formula	space group	system	theory	remark	result
MgZnSe2	Pmn21, No. 31	magnesium self-interstitial (Mg_i)	r2SCAN+rVV10 with HSE06 band edges	further charges may be stable	transition level above valence band (+2/0) 1.93 eV; transition level below conduction band (+2/0) 1.08 eV
FePS	Pmn21, No. 31	-	r2SCAN+SOC	-	magnetic anisotropy constant 0.074 MJ/m³; magnetic anisotropy energy 0.019 meV per magnetic atom
Ni14RuCu	Amm2, No. 38	-	r2SCAN+SOC	-	orbital moments (spins along a, Ru) 0.050 μB; orbital moments (spins along b, Ru) 0.040 μB
KAu(NO3)4	P21/c, No. 14	-	r2SCAN	-	quadrupole coupling size (Au) 74.9 MHz; highest NQR line (Au) 37.8 MHz
Y5Ir2Sb	I4/mcm, No. 140	-	r2SCAN	-	field gradient Vzz (Ir) -9.88 ×10²¹ V/m²; field gradient's asymmetry (Ir) 0.80; quadrupole coupling size (Ir) 195 MHz; highest NQR line (Ir) 107 MHz
Cs3BAs2	C2/c	-	r2SCAN+SOC	-	undoped Seebeck coefficient (best conducting, 900 K) -1024 μV/K; undoped Seebeck coefficient (second, 900 K) -1008 μV/K; undoped Seebeck coefficient (third, 900 K) -974 μV/K
Fe5Ni6Ir	Immm	-	r2SCAN+SOC	-	orbital moments (spins along c, Ir) 0.108 μB; orbital moments (spins along b, Ir) 0.101 μB
MgTi2S4	C2/m, No. 12	-	r2SCAN+SOC	-	orbital moments (spins along [−0.02 0 1], Ti) -0.017 μB
Ba4ZrTi3O12	R-3m	electrons	HSE06+SOC	-	highest power factor over relaxation time (300 K) 4.1 ×10¹⁰ W/(m K² s)
Fe3CoNi2	Cmmm, No. 65	-	r2SCAN+SOC	-	magnetic anisotropy constant 0.72 MJ/m³; magnetic anisotropy energy 0.051 meV per magnetic atom; magnetic anisotropy field 0.88 T; magnetic hardness parameter 0.46; bound on the energy product 830 kJ/m³
Ni3O4	Fd-3m	-	r2SCAN+U	-	plasmonic quality −ε1/ε2 at 633 nm 0.09
Sr2PtCu3Sb4	P-4m2, No. 115	-	r2SCAN	-	field gradient Vzz (Pt) -0.77 ×10²¹ V/m²; field gradient's asymmetry (Pt) 0.00
Ba2Pt3AuIn4	P-4m2, No. 115	197Au Mössbauer parameters	r2SCAN	-	quadrupole splitting (Au) 2.49 mm/s; field gradient Vzz (Au) 23.5 ×10²¹ V/m²; field gradient's asymmetry (Au) 0.00
O	Fmmm, No. 69	-	r2SCAN+rVV10	-	hole mass (along a) 2.2 m_e; hole mass (along c) 3.5 m_e
Sc3Ir4P4	Immm, No. 71	-	r2SCAN	-	field gradient Vzz (Ir) -8.71 ×10²¹ V/m²; field gradient's asymmetry (Ir) 0.35; quadrupole coupling size (Ir) 172 MHz; highest NQR line (Ir) 87.7 MHz
Li2DyNpO6	R-3, No. 148	-	r2SCAN	4f levels left out	formation energy with spin-orbit coupling -2.922 eV/atom